{"formula": "Hf₆In₅Sb", "sg": "Cmmm", "case": "(010)-oriented surface, film thickness 13.2 Å", "xc": "hybrid DFT (HSE06)", "DOS within ~0.2 eV of E_F [states/eV per atom]": 0.541}
{"formula": "ordered NbWGe₁.₅Si₂.₅", "sg": "Pmm2", "case": "point defect As_Ge (site 2 of 3), 1 of 6 replaced", "xc": "rSCAN", "DOS within ~0.4 eV of E_F [states/eV per atom]": 0.260}
{"formula": "Sc₆Pb₂S", "sg": "P3̄m1", "xc": "DFT-LDA", "DOS within ~0.4 eV of E_F [states/eV per atom]": 1.203}
{"formula": "CoCuSn4", "sg": "P4/mmm", "case": "Mn substituting for Cu, 1 in 4", "xc": "r²SCAN+rVV10", "remark": "doubtful", "substitution energy [eV]": -0.11}
{"formula": "ordered In₀.₅Ga₀.₅P₀.₇₅As₀.₂₅", "sg": "P3m1", "case": "(112̄0)-oriented surface, film thickness 6.0 Å", "xc": "DFT (PBEsol)", "calculated lowest direct bandgap [eV]": 0.977}
{"formula": "beta-tellurium monoiodide", "case": "point defect V_Te⁰ (5-fold site), cell size N_atoms = 24", "xc": "HSE06+D3(BJ)", "remark": "doubtful: the k-points may have missed a band edge, or a crossing of bands", "calculated E_gap (HOMO-LUMO) [eV]": 0.132}
{"formula": "Mg₃Zr₄", "sg": "P6₃/m", "case": "(0001)-oriented surface, film thickness 12.4 Å", "xc": "HSE03", "work function φ [eV]": 4.03}
{"formula": "HfZr₂Cu", "sg": "P4/mmm", "xc": "hybrid DFT (HSE06)", "calculated bandgap energy [eV]": 0.00}
{"formula": "Hf4MnRh3", "sg": "P4/mmm", "case": "(110) surface, 9.1 Å film", "xc": "DFT (PBEsol)", "work function φ [eV]": 4.22}
{"formula": "RbCl₃", "sg": "P1̄", "case": "point defect S_Cl (site 2 of 3), 1 of 18 replaced", "xc": "HLE16", "calculated widest gap in the density of states around E_F [eV]": 1.228, "calculated E_gap (HOMO-LUMO) [eV]": 1.228}
{"formula": "HfPd₂Cu", "sg": "P4/mmm", "xc": "PET-OMat-S (machine-learned potential)", "bulk elastic modulus [GPa]": 152}
{"formula": "Ge3S2Se", "sg": "P21/m", "case": "Cl substituting for S (site 2 of 2), 1 in 8", "xc": "DFT-LDA", "remark": "doubtful: it includes the strain energy of another functional's geometry", "substitution energy [eV]": 0.19}
{"formula": "tungsten", "case": "point defect Sn_W, 1 of 54 replaced", "xc": "DFT-LDA", "remark": "doubtful", "DOS within ~0.4 eV of E_F [states/eV per atom]": 0.547}
{"formula": "ilmenite-type ZnTiO3", "sg": "R-3", "case": "Co substituting for Zn, 1 in 8", "xc": "DFT (PBEsol)", "substitution energy [eV]": 1.76}
{"formula": "Y₂Co₃ZnGe₄", "sg": "P4̄m2", "xc": "DFT (PBEsol)", "DOS within ~0.4 eV of E_F [states/eV per atom]": 0.710, "spin polarization P close to the Fermi level [%]": -10.44, "maximum spin magnetic moment on a single atom [Bohr magnetons]": 0.539}
{"formula": "AgCu2AsSe4", "sg": "Fmm2", "xc": "DFT (r2SCAN)", "cell length a [Å]": 8.212, "unit cell dimension b [Å]": 8.215, "lattice parameter c [Å]": 10.80, "density [g/cm^3]": 5.706, "nearest-neighbor distance averaged over all atoms [Å]": 2.430, "mean separation ⟨d⟩ between selenium and its 4 closest neighbors [Å]": 2.462}
{"formula": "Pd₂Ag₇", "sg": "P6̄2m", "xc": "DFT (r2SCAN)", "E_form [eV/atom]": -0.02}
{"formula": "In₅AlAs₄Sb₂", "sg": "P1", "case": "point defect As_In⁰ (site 1 of 5), cell size N_atoms = 24", "xc": "HISS+SOC", "calculated widest gap in the density of states around E_F [eV]": 0.266, "calculated E_gap (HOMO-LUMO) [eV]": 0.266}
{"formula": "orthorhombic lanthanum scandate", "case": "point defect Hf_Sc, 1 of 8 replaced", "xc": "MACE-MPA-0 (machine-learned potential)", "substitution energy [eV]": -0.13}
{"formula": "Sr3Al2SnGe", "sg": "Imm2", "case": "neutral Ge vacancy, 35-atom cell, from the pure elements", "xc": "PET-OMat-S (machine-learned potential)", "E_f [eV]": 2.34}
{"formula": "Fe₅Ni₆Cu", "sg": "Cmmm", "xc": "DFT (r2SCAN)", "lowest Γ-point phonon frequency excluding acoustic modes (imaginary reported as negative) [cm-1]": 137.5}
{"formula": "cinnabar-type mercury selenide", "case": "point defect Bi_Se, 1 of 12 replaced", "xc": "HSE06+D3(BJ)", "calculated widest gap in the density of states around E_F [eV]": 0.480, "calculated E_gap (HOMO-LUMO) [eV]": 0.480, "net spin magnetic moment per cell [Bohr magnetons]": 0.997, "maximum spin magnetic moment on a single atom [Bohr magnetons]": 0.318, "experiment": "undoped HgSe (F-43m): band gap = 0.0 eV (zero-gap material)"}
{"formula": "ordered PdPtSi₀.₂₅Ge₀.₇₅", "sg": "I4mm", "xc": "MACE-MPA-0 (machine-learned potential)", "average volume per atom [Å³/atom]": 16.0}
{"formula": "ferroelectric lithium niobate", "case": "point defect Sb_Li, 1 of 8 replaced", "xc": "optB88-vdW", "remark": "doubtful", "net spin magnetic moment per cell [Bohr magnetons]": 0.339, "maximum spin magnetic moment on a single atom [Bohr magnetons]": 0.065}